Calculated properties

crystal; space group; case; experiment; functional; remark; result
palladium diantimonide (PdSb2); Pnnm; under uniaxial strain of -2.4% in the [010] direction; -; GGA-PBEsol; without LO-TO splitting; maximum zone-center phonon frequency (no LO-TO splitting) 217 1/cm
AlTi2; P6_3/mmc; -; -; LAK; -; computed band-gap energy 0.00 eV
ZrNbV4; F-43m; -; -; PET-OMat-S (machine-learned potential); -; ΔEf 0.00 eV/atom
Hg2MgSe2Te; Cm; -; -; GGA-PBEsol; -; bulk modulus 45 GPa
Ag2Al4CuIr; P3m1; +1.6% uniaxial deformation along [11-20], cell otherwise fixed; -; GGA-PBEsol; without LO-TO splitting; maximum zone-center phonon frequency (no LO-TO splitting) 367 1/cm
AuC2K; P4_2/mmc; -; -; DFT-LDA; doubtful: it relaxed to a cell whose proportions differ from the given one's by over 8%; min. optical phonon freq. at Γ (imag. as negative) 28.08 1/cm
L10 FeCo; P4/mmm; -; FeCo (CuZn type, Pm-3m): ordered moment 3 μB (for Fe, ordered state); rVV10; -; "density of states N(E) averaged over approximately EF ± 0.4 eV 0.863 states/eV per atom; spin polarisation near the Fermi level -63.83 %; ω_max(Γ) of the simulation cell 304.6 1/cm; largest local magnetic moment (spin contribution) 2.789 μ_B"
Cr6O; P-31m; -; -; HSE; without LO-TO splitting; maximum zone-center phonon frequency (no LO-TO splitting) 597 1/cm